[HSE06] K2MnIO6 (I4/mmm): theoretical band gap = 1.21 eV